Simulation summary

crystal & symmetry & system & theory & remark & result \\
\hline
reaction CClBrI(g) + e⁻ → CClI⁻(g) + Br(g) & - & - & PBE0-D3(BJ)//ωB97X-D3(BJ) & not checked against measurements & thermochemical threshold at 0 K 0.53 eV \\
platinum dialuminide & No. 225 & N trapped at a vacancy of Pt, N coordinated by 4 Al & PBEsol on rescaled r2SCAN geometries & not checked against measurements; a lower, broken-up form of the interstitial isn't counted & vacancy trapping energy of interstitial nitrogen neglecting zero-point energy (positive when trapping is favorable) 2.47 eV; E_b(N–vacancy) for interstitial N (positive = bound, incl. r²SCAN ZPE) 2.48 eV \\
H2O⁺ + Co(CO)(NO) + 2e⁻ fragmentation channel of gas-phase Co(CO)(NO)(OH2) under electron impact & - & - & PBE0-D3(BJ)//ωB97X-D3(BJ) & not checked against measurements & thermochemical threshold at 0 K 13.14 eV \\
amorphous InGaZnO4 & - & In atom (bonded to 6 O; 2.93 Å from the defect) at an O vacancy holding one H (charge -1; as H on metal; the missing O was bonded to 1 In and 2 Ga; nearest metals Ga at 1.5 Å, Zn at 1.6 Å, Zn at 2.3 Å, Ga at 2.5 Å and Ga at 3.0 Å) & r2SCAN meta-GGA & not checked against measurements; a learned potential made the glass; metals trap two of the electrons, and in HSE06 such forms are almost never as stable as charge +1; without the cell's charged background, about 0.2 eV higher per unit of positive charge; with the core hole its sign may differ & initial-state indium 1s core-electron binding energy minus its mean value in the film without defects 0.26 eV; In 1s binding energy shift without final-state effects, relative to the same atom in the absence of the defect 0.22 eV \\
an intermediate of the gas-phase ligand exchange GaF3 + AlH3 → GaHF2 + AlH2F & - & singlet, with both the old and the new bonds & ωB97X-D3(BJ) & - & interatomic distance R(Ga-F) for the bond cleaved during the reaction 1.97 angstrom; Ga–F Mayer BO (bond cleaved in the reaction) 0.42; interatomic distance R(Al-H) for the bond cleaved during the reaction 1.89 angstrom; Al–H Mayer BO (bond cleaved in the reaction) 0.35; Ga–H distance (bond formed in the reaction) 1.64 angstrom; MBO of the Ga–H bond that forms in the reaction 0.59 \\
O⁻ production by DEA to gas-phase WO2H2 with W(O)H2 as the neutral fragment & - & - & B2GP-PLYP-D3(BJ)//ωB97X-D3(BJ) & not checked against measurements & thermochemical threshold at 0 K 6.33 eV \\
reaction [Zr(OH)4(H2O)2] + C2H5NO2 ⇌ [Zr(C2H4NO2)(OH)3(H2O)] + 2 H2O in aqueous solution & - & ligand, in any protonation state: glycinate & ωB97M-V/SMD//B3LYP-D4 with no outer waters & not checked against measurements, and ωB97M-V/SMD's mean absolute error on binding constants is 8.1 log units & common logarithm of the reaction equilibrium constant at 25 °C 6.9; Δ_rG° at 25 °C -39.6 kJ mol⁻¹ \\
fragmentation of a free B(OH) molecule into B⁺ + OH⁻ by inelastic electron scattering & - & - & CCSD(T)//ωB97X-D3(BJ) & not checked against measurements & thermochemical threshold at 0 K 13.14 eV \\
an isolated pair of neutral Sc and Tc atoms & - & lowest electronic state found, classical scattering by the repulsive part of the potential, by centre-of-mass energy & scalar-relativistic ωB97M-V & not checked against measurements & cross section for momentum transfer at an energy of 100 eV 3.67 Å²; cross section for momentum transfer at an energy of 300 eV 2.37 Å²; cross section for momentum transfer at an energy of 1000 eV 1.32 Å²; cross section for momentum transfer at an energy of 3000 eV 0.661 Å² \\
an isolated pair of neutral Tc and Sn atoms & - & lowest electronic state found, relative to the separate atoms & scalar-relativistic MP2 & not checked against measurements & interatomic potential at 1 Å 238.6 eV; interatomic potential at 1.1 Å 156.7 eV; interatomic potential at 1.2 Å 103.4 eV; interatomic potential at 1.3 Å 68.11 eV; interatomic potential at 1.5 Å 29.75 eV; interatomic potential at 1.6 Å 18.96 eV \\
Mg at the Σ13 (431) symmetric tilt grain boundary about [-111] in bcc Mo & - & substituted for the most compressed Mo atom, one solute atom per 1.01 nm² of grain boundary & r2SCAN meta-GGA & this method missed its lab check & dopant or impurity segregation energy, bulk Mo substitutional site as zero (negative if trapped) 0.12 eV \\
amorphous indium gallium zinc oxide (In:Ga:Zn = 2:1:3 in atomic ratio) with interstitial hydrogen & - & charge state -1, H bonded to two In atoms (1.92 and 1.96 Å), closest O 2.67 Å away from H & r2SCAN meta-GGA & a learned potential made the glass; this method's wavenumbers just missed their lab check & ω_max of H (harmonic) 1456 cm^-1; Bader charge of H -0.48 e \\
solid Ru(cod)(C7H5F3) (C7H5F3 has SMILES FC(F)(F)c1ccccc1) & - & molecular solid, space group P212121, 4 formula units in the primitive cell & rev-vdW-DF2 & - & average Ru-C bond distance 2.211 angstrom; nearest C–H distance between neighboring molecules 2.50 angstrom; shortest H···H contact between neighboring molecules 2.13 angstrom; nearest F–H distance between neighboring molecules 2.57 angstrom; nearest Ru–C distance between neighboring molecules 4.27 angstrom \\
sinoite (disilicon dinitride oxide) & - & Ru at an interstitial site, atoms exchanged with reservoirs of the pure elements & r2SCAN with HSE06 band edges & a lower state may be missing; not checked against measurements & formation energy with the Fermi level at midgap 5.42 eV; thermodynamically stable charge state at E_F = E_VBM + E_g/2 1 e \\
reaction P(OH)3(g) → P(OH)2(g) + OH(g) & - & - & ωB97M-V//ωB97X-D3(BJ) & not checked against measurements & bond dissociation energy (BDE) at 0 K 4.52 eV \\
capacitor at V = 0 (film: wurtzite AlN (0001), both electrodes: TaC (111) with C termination) & - & monodomain ferroelectric 8 cation layers thick, rocksalt-structured TaC strained to be commensurate with it, sharp interfaces & self-consistent HSE06 on r2SCAN+rVV10 geometries & not checked against measurements; a hybrid is unreliable in the metal & E_z in the film (+z along the out-of-plane polarization) 9.6 MV/cm \\
the second transition state in the aqueous cleavage of the Si-C bond of Si(OH)3-CH2SiH3 (a cluster model of SiC or SiCO) by acid hydrolysis with H3O⁺ & - & 4 further explicit waters, etchant at 1 mol/L, direct path with no adduct; at this point: Si-O forms, Si-C breaks and H transfer & ωB97M-V/SMD//B3LYP-D4 & - & Wiberg bond index (WBI) for the Si-C bond to the departing group 0.22; net atomic charge of the silicon centre from intrinsic atomic orbitals 1.95 e; partial charge on the leaving carbon from intrinsic atomic orbital analysis -0.96 e; WBI of the forming Si–O bond 0.05 \\
wurtzite GaN & P63mc & interstitial As, in the lowest form on its migration path & DD-r2SCAN & a rival form or path lies close; not checked against measurements & relaxation volume ΔV_rel of the +3 charge state, Fermi energy at the valence band edge 21.9 Å^3; charge-state +3 relaxation volume, Fermi level pinned to the conduction band edge 40.0 Å^3 \\
wurtzite AlN co-doped with Sr (12.5% of cation sites) and Ge (12.5% of cation sites) & - & zero pressure, one Al36Sr6Ge6N48 SQS & r2SCAN meta-GGA & the same calculation in r2SCAN+rVV10 missed its lab check & squared thickness-mode coupling factor k_t² 4.1 % \\
orthorhombic Pca2₁ HfO2 & - & film orientation (101), biaxial strain +1%, domain state: single, tensor axes: 1 = long axis, 3 = P direction from the fluorite reference & r2SCAN+rVV10 & not checked against measurements & piezoelectric modulus e33 -1.36 C/m²; piezoelectric modulus e31 -1.78 C/m²; piezoelectric modulus e32 -1.39 C/m²; piezoelectric modulus e15 -0.26 C/m²; piezoelectric modulus e24 0.65 C/m² \\
[SnCl3(OH)2(H2O)]⁻(aq) → [SnCl3(OH)2]⁻(aq) step (octahedral → TBP, both in the singlet state) & - & balanced with H2O(l) & r2SCAN-D4/SMD//B3LYP-D4 with no outer waters & not checked against measurements & standard Gibbs free energy change at 25 °C 5.2 kJ mol⁻¹ \\
H_i in a-In-Ga-O (In:Ga = 2:1) & - & charge state -1, H bonded to two In atoms (1.89 and 2.29 Å), closest O 2.45 Å away from H & r2SCAN meta-GGA & a learned potential made the glass; this method's wavenumbers just missed their lab check & ω_max of H (harmonic) 1200 cm^-1; Bader charge of H -0.46 e \\
amorphous SiO2 with a surface OH concentration of 4.1 per nm² & - & reaction O-H* + O-AlEt2* → (O)2AlEt* + C2H6 (later ligand exchange; following O-H* + AlEt3 → O-AlEt2* + C2H6; the grafted Al is bonded to one O and one OH of the surface), lateral cell area of 1.45 nm² & transition-state theory on RPBE//r2SCAN+rVV10 & r2SCAN+rVV10 missed its lab check on barriers; a higher saddle may lie on the way; one patch of a glass that a learned potential made & log10(k/s⁻¹) at 100 °C 4.5; log10(k/s⁻¹) at 200 °C 6.1; log10(k/s⁻¹) at 300 °C 7.2; log10(k/s⁻¹) at 400 °C 7.9 \\
amorphous In-Ga-Zn oxide (In:Ga:Zn = 2:3:1) & - & In atom (bonded to 5 O; 3.97 Å from the defect) at an O vacancy holding one H (charge +1; as H on metal; the missing O was bonded to 2 In, 1 Ga and 1 Zn; nearest metals Ga at 1.8 Å, In at 2.1 Å, Zn at 2.5 Å, In at 2.5 Å and In at 3.6 Å) & r2SCAN meta-GGA & not checked against measurements; a learned potential made the glass; without the cell's charged background, about 0.2 eV higher per unit of positive charge; with the core hole its sign may differ & initial-state indium 1s core-electron binding energy minus its mean value in the film without defects 0.29 eV; In 1s binding energy shift without final-state effects, relative to the same atom in the absence of the defect 0.09 eV \\